Calculated properties

a free-standing (001) film of 6 cation layers cut from monoclinic (P21/c) HfO2, 2×1 cell, bare, doped with 1 La for Hf and 1 interstitial H per 53 Å² cell, dopants in the second cation layer | LDA on r²SCAN+rVV10 geometries (remark: the same calculation in r2SCAN+rVV10 missed its lab check; includes a lasting rearrangement of the host; includes a move of the H to the surface) | segregation energy E_seg relative to the centre of the film (negative if favourable): -0.768 eV per La
unsupported 6-cation-layer (001) slab cleaved from ferroelectric o-Hf0.5Zr0.5O2 (Pca21), polar axis c, Hf and Zr in alternate planes, 1×2 cell, with 2 × (OH⁻ added on the positive face and H⁺ added on the negative face), doped with 2 La for Hf and 1 O vacancy per 53 Å² cell, dopants in the outermost cation layer at the polarization's positive face | r²SCAN+rVV10 (remark: this method missed its lab check; includes a lasting rearrangement of the host; the doped film is only metastable with the dopants in the middle) | segregation energy E_seg relative to the centre of the film (negative if favourable): -1.247 eV per La